Simulation summary

At the PBE level, Bi$_4$Sb$_2$Te$_5$Se [P3m1] (remark: doubtful: it includes the strain energy of another functional's geometry) shows a ΔH$_f$ of -0.16 eV atom⁻¹.
According to LDA, BaCaAs [I4/mmm] has a ΔH$_f$ of -0.85 eV atom⁻¹.
According to PBE, Sc$_2$GaAlO$_6$ [R3] has a ΔH$_f$ of -2.93 eV atom⁻¹.
According to PBE, KLaHf2O6 [P4/mmm] has a ΔH$_f$ of -3.24 eV atom⁻¹.
At the PBEsol level, HgZn$_7$Te$_8$ [Pm] shows a ΔH$_f$ of -0.36 eV atom⁻¹.
At the PBE level, K$_2$AuF$_4$ [C2/m] (relaxed from P2/c) shows a ΔH$_f$ of -1.89 eV atom⁻¹.
According to PBE, SrCoIn$_4$ [Pmma] has a ΔH$_f$ of -0.21 eV atom⁻¹.
According to r²SCAN, CdNdPd [P-62m] (remark: doubtful: it includes the strain energy of another functional's geometry) has a ΔH$_f$ of -0.69 eV atom⁻¹.
At the r²SCAN level, WV3O8 [Cmmm] (remark: doubtful: it includes the strain energy of another functional's geometry) shows a ΔH$_f$ of -2.56 eV atom⁻¹.
At the PBE+D3(BJ) level, CuAlAsCl [R3m] shows a ΔH$_f$ of -0.28 eV atom⁻¹.
According to PBEsol, a 2D form of GeBiInTe$_4$ has a ΔH$_f$ of -0.15 eV atom⁻¹.
At the optB88-vdW level, BaHfS$_3$ [I4/mcm] (remark: doubtful: it includes the strain energy of another functional's geometry) shows a ΔH$_f$ of -2.14 eV atom⁻¹.
In experiments on HgS (P3121), the formation enthalpy is -58.2 kJ/mol (298 K, red form). According to PBEsol, HgS [P3$_1$21] (remark: doubtful) has a ΔH$_f$ of -0.06 eV atom⁻¹.
According to r²SCAN+SOC, ScNbS$_4$ [P$\bar{6}$m2] (remark: doubtful: it includes the strain energy of another functional's geometry) has a ΔH$_f$ of -1.22 eV atom⁻¹.
According to optB88-vdW, NbMoSSe3 [P3m1] has a ΔH$_f$ of -0.84 eV atom⁻¹.
At the PBEsol level, PtOTe [P3m1] (remark: doubtful: it includes the strain energy of another functional's geometry) shows a ΔH$_f$ of -0.19 eV atom⁻¹.
At the LDA level, Au$_4$PbSiP$_2$Bi$_2$ [Amm2] (remark: doubtful: it includes the strain energy of another functional's geometry) shows a ΔH$_f$ of 0.30 eV atom⁻¹.
At the LDA level, Hg$_2$Zn$_2$S$_3$Se [P3m1] (remark: doubtful: it includes the strain energy of another functional's geometry) shows a ΔH$_f$ of -0.50 eV atom⁻¹.
Experimentally, CuSe (P63/mmc) has a formation enthalpy of -39.5 kJ/mol (298 K). At the TPSS level, CuSe [P4/nmm] (remark: doubtful: it includes the strain energy of another functional's geometry) shows a ΔH$_f$ of -0.03 eV atom⁻¹.
According to PBE, Pb$_2$HgS$_3$ [Immm] has a ΔH$_f$ of -0.36 eV atom⁻¹.
According to LDA, a 2D form of MoWSe$_4$ has a ΔH$_f$ of -0.62 eV atom⁻¹.
At the LDA level, TaW7 [P2/m] (remark: doubtful: it includes the strain energy of another functional's geometry) shows a ΔH$_f$ of -0.05 eV atom⁻¹.
According to LDA, Sn$_3$S$_2$Se [P$\bar{3}$m1] has a ΔH$_f$ of -0.45 eV atom⁻¹.
According to LDA, In$_2$Y$_3$Al$_3$N$_8$ [Pm] (remark: doubtful: it includes the strain energy of another functional's geometry) has a ΔH$_f$ of -1.24 eV atom⁻¹.
At the LDA level, GeSnO$_2$ [P4mm] (remark: doubtful: it includes the strain energy of another functional's geometry) shows a ΔH$_f$ of -1.36 eV atom⁻¹.
At the rVV10 level, GeBiSb$_3$Te$_7$ [P3m1] shows a ΔH$_f$ of -0.14 eV atom⁻¹.
Experimentally, WO2 (monoclinic, P21/c) has a formation enthalpy of -589.5 kJ/mol (298 K). According to PBE, rutile WO$_2$ has a ΔH$_f$ of -1.85 eV atom⁻¹.
According to r²SCAN, RbFePBr [Cc] (remark: doubtful: it includes the strain energy of another functional's geometry) has a ΔH$_f$ of -0.48 eV atom⁻¹.
According to LDA, InGa$_2$Sb$_3$ [Imm2] has a ΔH$_f$ of -0.10 eV atom⁻¹.
According to PBE, Ge$_3$Si$_5$ [Pm] has a ΔH$_f$ of 0.03 eV atom⁻¹.
According to PW91, TaSiC2 [R3m] (remark: doubtful: it includes the strain energy of another functional's geometry) has a ΔH$_f$ of 0.06 eV atom⁻¹.
According to PBE, W$_3$Ag [P2/m] has a ΔH$_f$ of 0.47 eV atom⁻¹.